Simulation summary

With DFT-r2SCAN, we obtain for KZnAs [P6_3/mmc] an exothermicity of the O2 uptake reaction of 5.62 eV per molecule and a first-step O2 uptake by mass of 16.8 %.
Calculations on SrP [P-62m] with DFT-r2SCAN yield an exothermicity of the O2 uptake reaction of 8.53 eV per molecule and a first-step O2 uptake by mass of 18.0 %.